{"compound": "amorphous HfO2 with 6.7 OH per nm²", "system": "reaction [C2H4S2]H* + HfCl4 → [C2H4S2]HfCl3* + HCl at a full inhibitor layer of 1,2-ethanedithiol (bound by ethanedithiol + OH* → C2H5S2* + H2O; 3.3 per nm²), less one molecule per cell,, 1.19 nm² cell", "method": "HSE06-D3(BJ)//r2SCAN+rVV10", "remark": "not checked against measurements; one patch of a glass that a learned potential made", "ETS − E(separated reactants) [eV]": -0.33, "surface reaction barrier starting from the adsorbed state [eV]": 1.21, "final-state energy with products adsorbed, relative to reactants at infinite separation [eV]": -0.89, "ΔE, separated reactants → separated products [eV]": -0.27}
{"compound": "clean Ru(0001) surface", "system": "reaction [C4H10Si]* + Ru(tmm)(CO)3 → [C4H10Si]Ru(tmm)(CO)2* + CO (Ru(tmm)(CO)3 = tricarbonyl(trimethylenemethane)ruthenium) at a full inhibitor layer of butylsilane (bound by SiH3(nBu) → SiC4H10* + H2; 6.3 per nm²), 1.57 nm² cell", "method": "optB88-vdW//r2SCAN+rVV10", "remark": "not checked against measurements; from a constrained structure, not a true saddle; the reference layer relaxed to a lower form", "ETS − E(separated reactants) [eV]": 8.78, "surface reaction barrier starting from the adsorbed state [eV]": 9.27}
{"compound": "clean W(110) surface", "system": "reaction [C5H14NSi]* + ZrCp(NMe2)3 → NMe2* + [C5H14NSi]Zr(C5H5)(NMe2)2* (ZrCp(NMe2)3 = (cyclopentadienyl)tris(dimethylamido)zirconium) at a full inhibitor layer of (dimethylamino)trimethylsilane (bound by SiMe3(NMe2) → SiC5H14N* + ½ H2; 2.0 per nm²), 1.48 nm² cell", "method": "optB88-vdW//r2SCAN+rVV10", "remark": "not checked against measurements; from a constrained structure, not a true saddle", "ETS − E(separated reactants) [eV]": 2.18, "surface reaction barrier starting from the adsorbed state [eV]": 3.17}
{"compound": "amorphous MoO3 with 4.1 OH per nm² (a model of molybdenum's native oxide)", "system": "reaction Ru(EtCp)2 → C14H17Ru* + H* (by C-H scission; Ru(EtCp)2 = bis(ethylcyclopentadienyl)ruthenium) at a full inhibitor layer of aniline (bound by aniline + OH* → C6H6N* + H2O; 2.7 per nm²), less one molecule per cell,, 1.46 nm² cell", "method": "HSE06-D3(BJ)//r2SCAN+rVV10", "remark": "not checked against measurements; from a constrained structure, not a true saddle; one patch of a glass that a learned potential made", "ETS − E(separated reactants) [eV]": 0.28, "surface reaction barrier starting from the adsorbed state [eV]": 1.37, "change in transition-state energy due to the inhibitor (inhibited − uninhibited, most favorable site on each) [eV]": 0.28}
{"compound": "bare Cu(111)", "system": "reaction Ru(PhEt)(Et-chd) → Ru(PhEt)* + Et-chd* (Ru(PhEt)(Et-chd) = (1-ethyl-1,4-cyclohexadiene)(ethylbenzene)ruthenium) at a full inhibitor layer of butanethiol (bound by BuSH → C4H9S* + ½ H2; 6.1 per nm²), less one molecule per cell,, 1.48 nm² cell", "method": "r2SCAN+rVV10", "remark": "not checked against measurements; a surface atom is drawn up, over an unknown barrier; from a constrained structure, not a true saddle; its electronic state is in doubt; the inhibitors move aside, over an unknown barrier", "ETS − E(separated reactants) [eV]": 3.83, "surface reaction barrier starting from the adsorbed state [eV]": 4.51, "change in transition-state energy due to the inhibitor (inhibited − uninhibited, most favorable site on each) [eV]": 4.11}
{"compound": "bare TiN(100)", "system": "reaction MoO2(acac)2 → C10H13MoO6* + H* (by C-H scission, with the H going to the surface's N; MoO2(acac)2 = bis(acetylacetonato)dioxomolybdenum), 1.78 nm² cell", "method": "r2SCAN+rVV10", "remark": "this method missed its lab check on barriers; crowded by its periodic images", "ETS − E(separated reactants) [eV]": -4.43}
{"compound": "clean Mo(110) surface", "system": "reaction [C3H4F3S]* + MoO2Cl2 → Cl* + [C3H4F3S]MoO2Cl at a full inhibitor layer of CF3C2H4SH (bound by CF3C2H4SH → C3H4SF3* + ½ H2; 5.9 per nm²), 1.54 nm² cell", "method": "rev-vdW-DF2//r2SCAN+rVV10", "remark": "not checked against measurements; the top may be a constrained point on the way into the layer", "ETS − E(separated reactants) [eV]": 3.50}
{"compound": "amorphous SiO2 dried to 1.4 free OH per nm², with strained Si atoms exposed", "system": "reaction Ru(EtCp)2 → RuC14H17* + H* (Ru(EtCp)2 = bis(ethylcyclopentadienyl)ruthenium) at a full inhibitor layer of aniline (bound by aniline → C6H6N* + H*; 1.4 per nm²), 1.45 nm² cell", "method": "HSE06-D3(BJ)//r2SCAN+rVV10", "remark": "not checked against measurements; one patch of a glass that a learned potential made; the slab has a lower form", "ETS − E(separated reactants) [eV]": 1.46, "surface reaction barrier starting from the adsorbed state [eV]": 2.51, "final-state energy with products adsorbed, relative to reactants at infinite separation [eV]": 0.30}